Computed values

- ZrC (Fm-3m), molybdenum diffusion via vacancies, on Zr's site, paired with a vacancy of Zr, rich limits set by the pure elements or spontaneous vacancies, ignoring other compounds: RPBE on r²SCAN geometries (remark: the same calculation in r2SCAN missed its lab check; a lower path may be missing; diffusion in real samples may be far faster) activation energy of diffusion with equilibrium vacancies, Zr-rich 11.10 eV, activation energy of diffusion with equilibrium vacancies, C-rich 10.22 eV
- Nb2N (P-31m), palladium diffusion via vacancies, on Nb's site, paired with a vacancy of Nb, rich limits set by the pure elements or spontaneous vacancies, ignoring other compounds: PBEsol on r²SCAN geometries (remark: the same calculation in r2SCAN missed its lab check; diffusion in real samples may be far faster) activation energy of diffusion with equilibrium vacancies, Nb-rich 6.02 eV, activation energy of diffusion with equilibrium vacancies, N-rich 4.41 eV